Computed values

compound; system; theory; remark; r(Si_attacked–H_leaving) [Å]; distance from the molecule-derived Cl to the attacked Si site [Å]; d(Cl_molecule–H_transferred) [Å]; distance d between the departing hydrogen and the hydrogen being transferred [Å]
hydrogenated amorphous silicon carbon nitride (SiCN:H) with 21 at.% H (model composition Si46N32C26H28); reaction Si-H + HCl → Si-Cl + H2 of one molecule with one Si-H bond, at one 1.5 Å bond picked as typical, with the attacked Si bonded to H at 1.50, C at 1.82, C at 1.84 and C at 1.88 Å, and the leaving H to 1 Si, with the molecule beside it, before it reacts; r²SCAN+rVV10; "the glass is a bond-switching model; other bonds change too"; 1.49; 3.58; 1.29; 2.04